Calculated properties

## MoTaTi2C3 [No. 2]
r²SCAN+SOC results
remark: doubtful: it includes the strain energy of another functional's geometry
energy of mixing ΔE_mix (reference states: Ti2Ta2C3 and Ti2Mo2C3, both in space group C2/m): 6.623 meV atom⁻¹